An ultrathin sheet of ordered ScSb₃Se₀.₅S₀.₅Te₅ was studied in r²SCAN (remark: doubtful), where its electron affinity equals 4.0 eV. The (100) surface plane of BiSi₂NbO₈ (space group I4̄m2) (3.4-Å-thick slab) was studied in r²SCAN, where its electron affinity equals 5.3 eV. In the lab, HfO2 (phase not stated) shows an electron affinity of 2.7 eV. Within GGA-PBEsol, the (100) surface plane of ferroelectric orthorhombic HfO₂ (7.8-Å-thick slab) is found to have an electron affinity of 3.2 eV. Within PBE+rVV10L, the (110) surface plane of ordered KBr₀.₅I₀.₅ (space group P4/mmm) (8.9-Å-thick slab) is found to have an electron affinity of 2.1 eV. The (010) surface plane of TiSnO₄ (space group Cmmm) (10.1-Å-thick slab) was studied in GGA-PBEsol, where its electron affinity equals 5.9 eV. Within HSE, a sheet of WMoSe4 (remark: doubtful: the step to a band edge, which was taken from another method's bands, may not hold here) is found to have an electron affinity of 5.1 eV. The (100) surface plane of ordered KCl₀.₆Br₀.₄ (space group Immm) (4.5-Å-thick slab) was studied in GGA-PBE, where its electron affinity equals 0.8 eV. Within PBE+D3, a (112̄0)-oriented film of ordered Mg₀.₅Zn₀.₅Se (~8 Å thick ({110} of the parent cubic lattice), outermost Se replaced by Te) is found to have an electron affinity of 3.6 eV. An ultrathin sheet of ZrPt₂Se₃Te₃ (space group Cm) (2 monolayers) was studied in rev-vdW-DF2 (remark: doubtful), where its electron affinity equals 4.6 eV. The (100) surface of Si5C (space group I-4m2) (5.3 Å film, hydrogen-capped) was studied in GGA-PBEsol, where its electron affinity equals 3.9 eV. Tin incorporated on the antimony sublattice (Sn_Sb) (site 2 of 2) in a sheet of BiSb₃O₄Br₄ (1-in-6 replacement) was studied in r²SCAN (remark: doubtful), where its electron affinity equals 5.7 eV. Within PBE+D3(BJ), an ultrathin sheet of BiSbN₂F₂ (space group C2/c) (2 monolayers) is found to have an electron affinity of 4.6 eV. The (010) surface of In4GaAs2Sb3 (space group Cm) (6.7 Å film) was studied in HSE, where its electron affinity equals 4.3 eV. The (112̄0) surface plane of ordered In₀.₆Al₀.₄As₀.₂Sb₀.₈ (space group R3m) (6.7-Å-thick slab) was studied in PBE+D3(BJ), where its electron affinity equals 4.6 eV. The (112̄0) surface plane of rhombohedral CsGeCl₃ (11.6-Å-thick slab) was studied in r²SCAN, where its electron affinity equals 2.8 eV. Experimentally, SiO2 (amorphous) has an electron affinity of 0.9 eV (298 K). Within HSE06@PBE, the (0001) surface of alpha-quartz SiO2 (space group P3221) (9.2 Å film) is found to have an electron affinity of 4.3 eV. Within DFT-LDA, an ultrathin sheet of WSTe (space group P6₃mc) (thickness 1 layer) (remark: doubtful) is found to have an electron affinity of 3.3 eV. Within GGA-PBEsol, the (100) surface plane of rutile MgF₂ (space group P4₂/mnm) (6.9-Å-thick slab) is found to have an electron affinity of 3.0 eV. In the lab, SnSe2 (P-3m1) shows an electron affinity of 5.18 eV (n-type). An ultrathin sheet of 1T-SnSe₂ (thickness 1 layer) was studied in HSE06@PBE, where its electron affinity equals 5.0 eV. When CdTe (cubic, F-43m) is measured, the electron affinity is 4.28 eV. The (110) surface plane of zinc-blende CdTe (space group F4̄3m) (18.4-Å-thick slab) was studied in GGA-PBEsol, where its electron affinity equals 4.1 eV. The (101) surface plane of tetragonal ZrOS (9.3-Å-thick slab) was studied in GGA-PBE, where its electron affinity equals 4.0 eV. Within GGA-PBEsol, the (11-20) surface of Cd2SeTe (space group P3m1) (8.9 Å film) is found to have an electron affinity of 4.1 eV. Within GGA-PBEsol, the (100) surface of GaAl4P5 (space group Imm2) (5.8 Å film) is found to have an electron affinity of 5.2 eV. An ultrathin sheet of SnSSe (space group P3m1) (thickness 1 layer) was studied in DFT-LDA (remark: doubtful), where its electron affinity equals 5.3 eV. Within PBE+D4, the (001) surface of BiSeCl (space group Pnma) (7.5 Å film) is found to have an electron affinity of 4.1 eV. A sheet of InNbP2Br2 (space group Pm) (1 layer) was studied in PBE+D3(BJ), where its electron affinity equals 5.4 eV. The (100) surface of Ge2Si (space group C2/m) (11.9 Å film, hydrogen-capped) was studied in r²SCAN, where its electron affinity equals 3.3 eV. Within PBEsol+D3, the (110) surface plane of 3C-SiC (9.2 Å slab, dangling bonds saturated with H) is found to have an electron affinity of 3.0 eV. The (110) surface of chalcopyrite AgGaS2 (space group I-42d) (4.0 Å film) was studied in PBE+D3(BJ), where its electron affinity equals 3.7 eV. Within GGA-PBEsol, the (11-20) surface of Zn5S2Se2Te (space group R3m) (4.0 Å film) is found to have an electron affinity of 3.1 eV. Within GGA-PBEsol, the (112̄0) surface plane of MgSiN₂ (space group P3m1) (9.3-Å-thick slab) is found to have an electron affinity of 3.0 eV. The (010) surface of GaAlP2 (space group Pmc21) (6.7 Å film) was studied in r²SCAN, where its electron affinity equals 3.6 eV.